Simulation summary

1. orthorhombic Zn5Ba(001) surface (Cmcm, no. 63), top layer BaZn3, then 2 Zn and, on the other side, top layer 2 Zn, then BaZn3: r2SCAN mean surface energy 0.98 J/m², mean tensile surface stress averaged over directions 0.5 N/m
2. Na5CoO2S (P4/mmm), (100) surface, ending in Na2S over Na3CoO2 and, on the other side, ending in Na3CoO2 over Na2S: r2SCAN mean surface energy 0.41 J/m², filled surface states above valence top 0.18 eV, empty surface states below conduction bottom 0.18 eV, mean tensile surface stress averaged over directions 0.3 N/m
3. Y5Ta2O12 (C2/m), (001) surface, ending in 2 O over Y and, on the other side, ending in Y over 2 O: r2SCAN mean surface energy 1.24 J/m², mean tensile surface stress averaged over directions -0.6 N/m
4. Sc8Te3 (C2/m), (100) surface, ending in Te (out of ScTe2) over Te, Sc, ScTe, 2 Sc, Te, Sc, Sc, Sc, Sc, Sc, Sc, Te, 2 Sc, ScTe, Sc, Te, ScTe2 and Sc and, on the other side, ending in ScTe (out of ScTe2) over Sc, Sc, Sc, Sc, Sc, Sc, Sc, ScTe, ScTe, Sc, Sc, Sc, Sc, Sc, Sc, Sc, ScTe2 and Te: r2SCAN mean surface energy 0.97 J/m², mean tensile surface stress averaged over directions 0.7 N/m
5. orthorhombic WY3O7(001) surface (C222_1, no. 20), top layer 2 O, then YW and, on the other side, top layer Y2O3, then 2 O: r2SCAN+U mean surface energy 1.32 J/m², filled surface states above valence top 0.35 eV, mean tensile surface stress averaged over directions 0.3 N/m
6. cubic Cr2AlSe4(100) surface (Fd-3m, no. 227), top layer Cr2Se4, then Al and, on the other side, top layer Al, then Cr2Se4: r2SCAN mean surface energy 0.62 J/m², mean tensile surface stress averaged over directions 1.7 N/m
7. YV2Al20 (Fd-3m), (100) surface, ending in Y (out of YAl4) over 4 Al and, on the other side, ending in 2 Al over 4 Al (out of YAl4) and 2 Al: r2SCAN mean surface energy 1.22 J/m², mean tensile surface stress averaged over directions 2.6 N/m
8. YbIrIn5 (P4/mmm), (100) surface, ending in YbIrIn2 over 3 In and, on the other side, ending in 3 In over YbIrIn2: r2SCAN mean surface energy 0.99 J/m², mean tensile surface stress averaged over directions 1.4 N/m
9. orthorhombic ZnP2(010) surface (Pna2_1, no. 33), top layer P, then P and, on the other side, top layer Zn, then P: r2SCAN mean surface energy 1.00 J/m², mean tensile surface stress averaged over directions 0.8 N/m
10. YMgZn (P-62m), (0001) surface, ending in Mg3Zn2 over Y3Zn and, on the other side, ending in Y3Zn over Mg3Zn2: r2SCAN mean surface energy 1.12 J/m², mean tensile surface stress averaged over directions 1.1 N/m
11. hexagonal GaRhZr(11-20) surface (P-62m, no. 189), top layer 2 Ga, then 3 Rh and, on the other side, top layer Ga, then 2 Zr: r2SCAN mean surface energy 1.90 J/m², mean tensile surface stress averaged over directions 1.6 N/m
12. orthorhombic GaZn3Ti4(100) surface (Pmmm, no. 47), top layer 4 Ti, then Zn3Ga and, on the other side, top layer Zn3Ga, then 4 Ti: r2SCAN mean surface energy 2.08 J/m², mean tensile surface stress averaged over directions 0.6 N/m
13. HP3-SiS2(112) surface, top layer half a plane of S, then S and Si and, on the other side, top layer half a plane of S, then Si: r2SCAN mean surface energy 0.65 J/m², filled surface states above valence top 0.98 eV, empty surface states below conduction bottom 0.54 eV, mean tensile surface stress averaged over directions 0.5 N/m
14. monoclinic Sn4TeSe3(100) surface (Pm, no. 6), top layer Sn, then TeSe and, on the other side, top layer Sn, then 2 Se, Sn and Sn: r2SCAN+rVV10 mean surface energy 0.39 J/m², mean tensile surface stress averaged over directions 0.4 N/m
15. Pd3Bi2S2 (I213), (110) surface, ending in half a plane of Pd over S: r2SCAN mean surface energy 0.59 J/m², mean tensile surface stress averaged over directions 0.5 N/m
16. D024 Pd3Ti(10-10) surface, top layer 2 Pd, then Ti2Pd2 and, on the other side, top layer TiPd, then 4 Pd: r2SCAN mean surface energy 1.93 J/m², mean tensile surface stress averaged over directions 1.8 N/m
17. rhombohedral GaHgSbTe(10-11) surface (R3m, no. 160), top layer Te, then Ga and, on the other side, top layer Hg, then Sb: r2SCAN+rVV10 mean surface energy 0.54 J/m², mean tensile surface stress averaged over directions 0.4 N/m
18. tetragonal Pd4Mn(110) surface (I4/m, no. 87), top layer Pd, then Mn and, on the other side, top layer Pd, then Pd, Pd and Mn: r2SCAN mean surface energy 1.83 J/m², mean tensile surface stress averaged over directions 1.7 N/m
19. Heusler SnZrCo2(100) surface (Fm-3m, no. 225), top layer 2 Co, then ZrSn and, on the other side, top layer ZrSn, then 2 Co: r2SCAN mean surface energy 2.24 J/m², mean tensile surface stress averaged over directions 2.1 N/m
20. Ga2Hf5N3 (R-3m), (0001) surface, ending in Hf over N and Hf and, on the other side, ending in Ga over Hf and N: r2SCAN mean surface energy 2.27 J/m², mean tensile surface stress averaged over directions 2.0 N/m
21. orthorhombic RhNiLa2Ge4(001) surface (Amm2, no. 38), top layer Ge, then La: r2SCAN mean surface energy 1.38 J/m², mean tensile surface stress averaged over directions 0.3 N/m
22. stannite-type SnMnCu2Se4(110) surface, top layer MnSnSe2, then Cu2Se2 and, on the other side, top layer Cu2Se2, then MnSnSe2: r2SCAN mean surface energy 0.45 J/m², mean tensile surface stress averaged over directions 0.5 N/m
23. spinel Rh2NiS4(111) surface, top layer Rh, then Ni and, on the other side, top layer Ni, then 4 S: r2SCAN mean surface energy 1.03 J/m², mean tensile surface stress averaged over directions -0.1 N/m
24. hexagonal Al23V4(0001) surface (P6_3/mmc, no. 194), top layer half a plane of Al, then V and, on the other side, top layer half a plane of Al, then 4 Al: r2SCAN mean surface energy 1.36 J/m², mean tensile surface stress averaged over directions 1.4 N/m
25. tetragonal AuAg2Y3(001) surface (P4/mmm, no. 123), top layer Ag, then Y and, on the other side, top layer Y, then Au: r2SCAN mean surface energy 1.22 J/m², mean tensile surface stress averaged over directions 0.5 N/m
26. hexagonal AuYGe(0001) surface (P6_3mc, no. 186), top layer half a plane of Y, then Au and, on the other side, top layer half a plane of Y, then Ge: r2SCAN mean surface energy 1.42 J/m², mean tensile surface stress averaged over directions 1.1 N/m
27. Sc3Rh4Cu (R-3m), (0001) surface, ending in Rh over Sc and, on the other side, ending in Sc over Rh: r2SCAN mean surface energy 2.02 J/m², mean tensile surface stress averaged over directions 2.0 N/m
28. triclinic GeV2O6(010) surface (P-1, no. 2), top layer O, then O and V and, on the other side, top layer O, then Ge: r2SCAN mean surface energy 0.53 J/m², mean tensile surface stress averaged over directions -1.5 N/m
29. tetragonal CuNiScSi2(103) surface (I-4m2, no. 119), top layer Ni, then Si and, on the other side, top layer Cu, then Si: r2SCAN mean surface energy 1.58 J/m², mean tensile surface stress averaged over directions 0.7 N/m
30. orthorhombic IrCaO3(010) surface (Pnma, no. 62), top layer CaO, then O and, on the other side, top layer O, then Ir: r2SCAN mean surface energy 1.42 J/m², mean tensile surface stress averaged over directions 2.0 N/m
31. tetragonal MgAs2(110) surface (I4_122, no. 98), top layer half a plane of Mg, then 2 As: r2SCAN mean surface energy 0.62 J/m², mean tensile surface stress averaged over directions -0.4 N/m
32. trigonal ZnMg2Sb2(10-11) surface (P3m1, no. 156), top layer Zn, then Sb and, on the other side, top layer Mg, then Sb: r2SCAN mean surface energy 0.36 J/m², mean tensile surface stress averaged over directions 0.6 N/m